formula  system  method  remark  intensity-weighted average harmonic wavenumber [cm-1]
low-cristobalite SiO₂(101) (single-silanol coverage: 4.9 nm⁻²)  band of the skeletal bend at CH bonded to two C and O (mixed with the rock of CH3 bonded to C; skeletal bend at Hf bonded to two Cl and three O; 2 modes per cell) at the reacting site after the step O-HfCl3* + iPrOH → O-HfCl2(OiPr)* + HCl (earlier: HfCl4 binds at O-H and loses Cl as HCl), cell area 1.6 nm²  rev-vdW-DF2  such values missed their lab check in r2SCAN+rVV10; the product may have lower forms  443